Computed values

Calculations on Sr3Bi2Se4Te2 [R-3m] with rVV10 yield a formation energy of -1.27 eV/atom. Calculations on FeBi2 [I4/mcm] (parallel spins) with DFT-LDA yield a volume of 21.7 Å³/atom.